First-principles data

LaYAl₂ (Amm2) | SevenNet-l3i5 (machine-learned potential) (remark: without LO-TO splitting) | ω_max(Γ): 271 cm-1
yttrium fluoroselenide (P6₃/mmc) | r²SCAN (remark: without LO-TO splitting) | ω_max(Γ): 341 cm-1
ZrCu2Sn (Fm-3m) | PET-MAD-S 1.6 (machine-learned potential) (remark: without LO-TO splitting) | ω_max(Γ): 171 cm-1
HfRhNiCu (Pmmm), -1.6% (001) biaxial strain | HSE (remark: without LO-TO splitting) | ω_max(Γ): 237 cm-1
MgAu₄Sn (F4̄3m) | GGA-PBEsol (remark: without LO-TO splitting) | ω_max(Γ): 223 cm-1
In₂AlNSb₂ (P3m1) | PET-OMat-S (machine-learned potential) (remark: without LO-TO splitting) | ω_max(Γ): 655 cm-1
ScHfMo₄ (F4̄3m) | HISS (remark: without LO-TO splitting) | ω_max(Γ): 314 cm-1
Cd4HgZnTe6 (P3m1) | GGA-PBEsol (remark: without LO-TO splitting) | ω_max(Γ): 181 cm-1
Pd₅Pb (R32) | GGA-PBEsol (remark: without LO-TO splitting) | ω_max(Γ): 197 cm-1
MnCoPtNi (Pmmm), +1.5% (001) biaxial strain | MACE-MPA-0 (machine-learned potential) (remark: without LO-TO splitting) | ω_max(Γ): 245 cm-1
RuAgGaAl (F4̄3m) | GGA-PBEsol (remark: without LO-TO splitting) | ω_max(Γ): 264 cm-1
Sn₂PbSiO₈ (Cmmm) | PET-OMAD-S (machine-learned potential) (remark: without LO-TO splitting) | ω_max(Γ): 752 cm-1
YNi2Al (P63/mmc) | MACE-MPA-0 (machine-learned potential) (remark: without LO-TO splitting) | ω_max(Γ): 340 cm-1
cubic calcium metasilicate perovskite (Pm3̄m), (110) plane strained biaxially by +4.5%, remaining dimensions unchanged | HSE (remark: without LO-TO splitting) | ω_max(Γ): 664 cm-1
Sr₈RuRh₃ (Pm3̄m) | r²SCAN (remark: without LO-TO splitting) | ω_max(Γ): 145 cm-1
LiCuGa2O4 (P-6m2) | MACE-MPA-0 (machine-learned potential) (remark: without LO-TO splitting) | ω_max(Γ): 856 cm-1
cesium tellurium bromide (I4/mmm) | r²SCAN (remark: without LO-TO splitting) | ω_max(Γ): 188 cm-1
zinc metasilicate ilmenite | GGA-PBEsol (remark: without LO-TO splitting) | ω_max(Γ): 767 cm-1
Na2CuAg3Cl6 (C2), -3.6% biaxial strain in the (100) plane, other dimensions held | GGA-PBEsol (remark: without LO-TO splitting) | ω_max(Γ): 252 cm-1
Hf₄In₂CO (P3̄m1) | GGA-PBEsol (remark: without LO-TO splitting) | ω_max(Γ): 619 cm-1
manganese aluminum boride MAB phase (Cmmm), -1% [100] uniaxial strain | PET-OMat-S (machine-learned potential) (remark: without LO-TO splitting) | ω_max(Γ): 910 cm-1
In₂AlGaAs₂Sb₂ (Pm) | PET-OMAD-S (machine-learned potential) (remark: without LO-TO splitting) | ω_max(Γ): 324 cm-1
GeSi5 (Imm2), -1.5% uniaxial strain along [010] | GGA-PBEsol (remark: without LO-TO splitting) | ω_max(Γ): 506 cm-1
Ir2Ni (P-3m1), +2% uniaxial strain along [11-20], other dimensions held | HSE (remark: without LO-TO splitting) | ω_max(Γ): 255 cm-1
InAl3As2Sb2 (R3m), at 6 GPa | PET-OMAD-S (machine-learned potential) (remark: without LO-TO splitting) | ω_max(Γ): 389 cm-1
Sr₂N₂Cl (C2/c), in the unit cell of Ba₂N₂Cl | PET-OMAD-S (machine-learned potential) (remark: without LO-TO splitting) | ω_max(Γ): 1222 cm-1
NaAg₂InCl₆ (R3), (0001) plane strained biaxially by -4.5%, remaining dimensions unchanged | GGA-PBEsol (remark: without LO-TO splitting) | ω_max(Γ): 293 cm-1
Rb₂AgAlBr₆ (Fm3̄m), in the unit cell of Rb₂AgAlCl₆ | r²SCAN (remark: without LO-TO splitting) | ω_max(Γ): 347 cm-1
Hf₂CoSn₃ (Cmmm) | GGA-PBEsol (remark: without LO-TO splitting) | ω_max(Γ): 214 cm-1
Si₃Ge₂Sn (I4̄m2), -2.4% [001] uniaxial strain | GFN1-xTB (tight binding) (remark: without LO-TO splitting) | ω_max(Γ): 424 cm-1
CdZn3O4 (P-4m2) | PET-OMat-S (machine-learned potential) (remark: without LO-TO splitting) | ω_max(Γ): 500 cm-1
Cu₂NiCo (P4/mmm) | EAM (force field) (remark: without LO-TO splitting) | ω_max(Γ): 302 cm-1